Computed values

- Cd2Mn3O8 (C2/m): r²SCAN+U (remark: without scattering by spins) lattice thermal conductivity along the a axis at room temperature from the Boltzmann transport equation with r2SCAN+U 9.05 W/(m·K), κ_lat,b (300 K, BTE, r²SCAN+U) 10.29 W/(m·K), r²SCAN+U Boltzmann transport lattice thermal conductivity κ_lat along [001] at room temperature 12.51 W/(m·K), phonon thermal conductivity κ_ph in the direction where it is highest, from the Boltzmann equation with r2SCAN+U at room temperature 12.55 W/(m·K), r2SCAN+U BTE mean phonon thermal conductivity at room temperature neglecting phonon-isotope scattering 10.49 W/(m·K)
- Cr6O11 (P-1, triclinic): r²SCAN+U (remark: without scattering by electrons or spins) lattice thermal conductivity along the a axis at room temperature from the Boltzmann transport equation with r2SCAN+U 20.50 W/(m·K), κ_lat,b (300 K, BTE, r²SCAN+U) 19.25 W/(m·K), r²SCAN+U Boltzmann transport lattice thermal conductivity κ_lat along [001] at room temperature 19.04 W/(m·K), phonon thermal conductivity κ_ph in the direction where it is highest, from the Boltzmann equation with r2SCAN+U at room temperature 24.45 W/(m·K), r2SCAN+U BTE mean phonon thermal conductivity at room temperature neglecting phonon-isotope scattering 20.50 W/(m·K)
- NiZnMg30O32 (P4/mmm, tetragonal): r²SCAN+U (remark: without scattering by spins) lattice thermal conductivity along the a axis at room temperature from the Boltzmann transport equation with r2SCAN+U 30.68 W/(m·K), κ_lat,b (300 K, BTE, r²SCAN+U) 30.68 W/(m·K), r²SCAN+U Boltzmann transport lattice thermal conductivity κ_lat along [001] at room temperature 31.24 W/(m·K), phonon thermal conductivity κ_ph in the direction where it is highest, from the Boltzmann equation with r2SCAN+U at room temperature 31.24 W/(m·K), r2SCAN+U BTE mean phonon thermal conductivity at room temperature neglecting phonon-isotope scattering 32.27 W/(m·K)
- rock-salt CaO (Fm-3m): r²SCAN+U+rVV10 lattice thermal conductivity along the a axis at room temperature from the Boltzmann transport equation with r2SCAN+U 31.83 W/(m·K), κ_lat,b (300 K, BTE, r²SCAN+U) 31.83 W/(m·K), r²SCAN+U Boltzmann transport lattice thermal conductivity κ_lat along [001] at room temperature 31.83 W/(m·K), four-phonon contribution to the total scattering rate of heat-carrying phonons at room temperature (BTE, r2SCAN+U) 9.7 %, phonon mean free path at 50% cumulative lattice thermal conductivity at room temperature (BTE, r2SCAN+U) 34.7 nm, r2SCAN+U BTE mean phonon thermal conductivity at room temperature neglecting phonon-isotope scattering 33.38 W/(m·K); vs experiment: thermal conductivity = 14 W/(m K) (ceramic, pore-free)
- Fe2Ba2O5 (P4/mmm, tetragonal): r²SCAN+U (remark: without scattering by spins) lattice thermal conductivity along the a axis at room temperature from the Boltzmann transport equation with r2SCAN+U 5.67 W/(m·K), κ_lat,b (300 K, BTE, r²SCAN+U) 5.67 W/(m·K), r²SCAN+U Boltzmann transport lattice thermal conductivity κ_lat along [001] at room temperature 3.88 W/(m·K), phonon thermal conductivity κ_ph in the direction where it is highest, from the Boltzmann equation with r2SCAN+U at room temperature 5.67 W/(m·K), r2SCAN+U BTE mean phonon thermal conductivity at room temperature neglecting phonon-isotope scattering 5.09 W/(m·K)
- MnTeO3 (Pnma): r²SCAN+U (remark: without scattering by spins) lattice thermal conductivity along the a axis at room temperature from the Boltzmann transport equation with r2SCAN+U 2.27 W/(m·K), κ_lat,b (300 K, BTE, r²SCAN+U) 2.78 W/(m·K), r²SCAN+U Boltzmann transport lattice thermal conductivity κ_lat along [001] at room temperature 2.06 W/(m·K), phonon thermal conductivity κ_ph in the direction where it is highest, from the Boltzmann equation with r2SCAN+U at room temperature 2.78 W/(m·K), r2SCAN+U BTE mean phonon thermal conductivity at room temperature neglecting phonon-isotope scattering 2.39 W/(m·K)
- Ca2Cr2O5 (Ima2): r²SCAN+U (remark: without scattering by spins) lattice thermal conductivity along the a axis at room temperature from the Boltzmann transport equation with r2SCAN+U 3.55 W/(m·K), κ_lat,b (300 K, BTE, r²SCAN+U) 3.94 W/(m·K), r²SCAN+U Boltzmann transport lattice thermal conductivity κ_lat along [001] at room temperature 3.58 W/(m·K), phonon thermal conductivity κ_ph in the direction where it is highest, from the Boltzmann equation with r2SCAN+U at room temperature 3.94 W/(m·K), r2SCAN+U BTE mean phonon thermal conductivity at room temperature neglecting phonon-isotope scattering 3.70 W/(m·K)
- SrZnMn(PO4)2 (P-1): r²SCAN+U (remark: without scattering by spins) lattice thermal conductivity along the a axis at room temperature from the Boltzmann transport equation with r2SCAN+U 2.40 W/(m·K), κ_lat,b (300 K, BTE, r²SCAN+U) 2.11 W/(m·K), r²SCAN+U Boltzmann transport lattice thermal conductivity κ_lat along [001] at room temperature 2.15 W/(m·K), phonon thermal conductivity κ_ph in the direction where it is highest, from the Boltzmann equation with r2SCAN+U at room temperature 2.44 W/(m·K), r2SCAN+U BTE mean phonon thermal conductivity at room temperature neglecting phonon-isotope scattering 2.21 W/(m·K)
- CaMg14FeO16 (Pmmm): r²SCAN+U (remark: without scattering by spins) lattice thermal conductivity along the a axis at room temperature from the Boltzmann transport equation with r2SCAN+U 21.47 W/(m·K), κ_lat,b (300 K, BTE, r²SCAN+U) 21.80 W/(m·K), r²SCAN+U Boltzmann transport lattice thermal conductivity κ_lat along [001] at room temperature 20.20 W/(m·K), phonon thermal conductivity κ_ph in the direction where it is highest, from the Boltzmann equation with r2SCAN+U at room temperature 21.80 W/(m·K), r2SCAN+U BTE mean phonon thermal conductivity at room temperature neglecting phonon-isotope scattering 21.67 W/(m·K)
- brannerite-type V2CoO6: r²SCAN+U (remark: without scattering by spins) lattice thermal conductivity along the a axis at room temperature from the Boltzmann transport equation with r2SCAN+U 4.03 W/(m·K), κ_lat,b (300 K, BTE, r²SCAN+U) 6.78 W/(m·K), r²SCAN+U Boltzmann transport lattice thermal conductivity κ_lat along [001] at room temperature 3.94 W/(m·K), phonon thermal conductivity κ_ph in the direction where it is highest, from the Boltzmann equation with r2SCAN+U at room temperature 6.78 W/(m·K), r2SCAN+U BTE mean phonon thermal conductivity at room temperature neglecting phonon-isotope scattering 4.69 W/(m·K)
- V2CoMg2O8 (Cmce, orthorhombic): r²SCAN+U (remark: without scattering by spins) lattice thermal conductivity along the a axis at room temperature from the Boltzmann transport equation with r2SCAN+U 8.29 W/(m·K), κ_lat,b (300 K, BTE, r²SCAN+U) 7.16 W/(m·K), r²SCAN+U Boltzmann transport lattice thermal conductivity κ_lat along [001] at room temperature 8.39 W/(m·K), phonon thermal conductivity κ_ph in the direction where it is highest, from the Boltzmann equation with r2SCAN+U at room temperature 8.39 W/(m·K), r2SCAN+U BTE mean phonon thermal conductivity at room temperature neglecting phonon-isotope scattering 7.97 W/(m·K)
- MoLaO3 (Pnma, orthorhombic): r²SCAN+U (remark: without scattering by spins) lattice thermal conductivity along the a axis at room temperature from the Boltzmann transport equation with r2SCAN+U 5.25 W/(m·K), κ_lat,b (300 K, BTE, r²SCAN+U) 4.99 W/(m·K), r²SCAN+U Boltzmann transport lattice thermal conductivity κ_lat along [001] at room temperature 5.37 W/(m·K), phonon thermal conductivity κ_ph in the direction where it is highest, from the Boltzmann equation with r2SCAN+U at room temperature 5.37 W/(m·K), r2SCAN+U BTE mean phonon thermal conductivity at room temperature neglecting phonon-isotope scattering 5.25 W/(m·K)
- Cu2CaO4 (I4_1/a, tetragonal): r²SCAN+U+rVV10 lattice thermal conductivity along the a axis at room temperature from the Boltzmann transport equation with r2SCAN+U 17.09 W/(m·K), κ_lat,b (300 K, BTE, r²SCAN+U) 17.09 W/(m·K), r²SCAN+U Boltzmann transport lattice thermal conductivity κ_lat along [001] at room temperature 22.28 W/(m·K), four-phonon contribution to the total scattering rate of heat-carrying phonons at room temperature (BTE, r2SCAN+U) 3.4 %, phonon mean free path at 50% cumulative lattice thermal conductivity at room temperature (BTE, r2SCAN+U) 65.6 nm, r2SCAN+U BTE mean phonon thermal conductivity at room temperature neglecting phonon-isotope scattering 19.08 W/(m·K)
- SrLaFeSnO6 (Pc): r²SCAN+U (remark: without scattering by spins) lattice thermal conductivity along the a axis at room temperature from the Boltzmann transport equation with r2SCAN+U 4.24 W/(m·K), κ_lat,b (300 K, BTE, r²SCAN+U) 3.82 W/(m·K), r²SCAN+U Boltzmann transport lattice thermal conductivity κ_lat along [001] at room temperature 4.35 W/(m·K), phonon thermal conductivity κ_ph in the direction where it is highest, from the Boltzmann equation with r2SCAN+U at room temperature 4.38 W/(m·K), r2SCAN+U BTE mean phonon thermal conductivity at room temperature neglecting phonon-isotope scattering 4.15 W/(m·K)
- Sr3ScCrO6 (R-3c): r²SCAN+U (remark: without scattering by spins) lattice thermal conductivity along the a axis at room temperature from the Boltzmann transport equation with r2SCAN+U 5.52 W/(m·K), κ_lat,b (300 K, BTE, r²SCAN+U) 5.52 W/(m·K), r²SCAN+U Boltzmann transport lattice thermal conductivity κ_lat along [001] at room temperature 12.90 W/(m·K), phonon thermal conductivity κ_ph in the direction where it is highest, from the Boltzmann equation with r2SCAN+U at room temperature 12.90 W/(m·K), r2SCAN+U BTE mean phonon thermal conductivity at room temperature neglecting phonon-isotope scattering 8.02 W/(m·K)
- Ag2CuMnO4 (P2/m): r²SCAN+U (remark: without scattering by spins) lattice thermal conductivity along the a axis at room temperature from the Boltzmann transport equation with r2SCAN+U 6.81 W/(m·K), κ_lat,b (300 K, BTE, r²SCAN+U) 19.19 W/(m·K), r²SCAN+U Boltzmann transport lattice thermal conductivity κ_lat along [001] at room temperature 14.42 W/(m·K), phonon thermal conductivity κ_ph in the direction where it is highest, from the Boltzmann equation with r2SCAN+U at room temperature 19.19 W/(m·K), r2SCAN+U BTE mean phonon thermal conductivity at room temperature neglecting phonon-isotope scattering 13.39 W/(m·K)